DFT results

| Formula | Symmetry | System | Method | Result |
|---|---|---|---|---|
| RbSiTe2 | I-42m | - | r²SCAN | ΔEf -0.61 eV per atom |
| γ-TeO2 | P212121 | (110) surface | r²SCAN | E_vac − E_VBM 6.35 eV |